First-principles data

Compound  Case  Theory  Remark  Binding energy E_b of the hafnium 4f7/2 level with respect to the vacuum level of the surface without adsorbates (calibrated to one measured line) [eV]
monoclinic HfO₂(1̄11) fluorinated to 18.3 F atoms/nm²  surface Hf atom (bonded to 4 F and O, and to 2 O of the adsorbate; 0.3 Å above the adsorbate-free surface's top heavy atom) beside intact adsorbed Si(OEt)4, coverage 0.76 per nm²  r2SCAN ΔSCF on r2SCAN+rVV10 geometries  its lab check passed, but had no case like this; the surface is metastable, as it has a lower form; its calibration, in a metal, may not carry over; a bond of the surface opens; less sure for a transition metal in a compound  24.65
GaN(101̄0) with one OH on each surface Ga atom and one H on each surface N atom  Hf atom (in C8H25HfN4; bonded to 4 N, and to 2 O of the surface) of reacted Hf(NMe2)4 (split into C6H18HfN3 (on O) and C2H7N (with H from the slab, with no bond to the surface)), coverage 1.01 per nm²  PBEsol ΔSCF on r2SCAN+rVV10 geometries  its lab check passed, but had no case like this; its calibration, in a metal, may not carry over; other products may be lower; less sure for a transition metal in a compound  19.39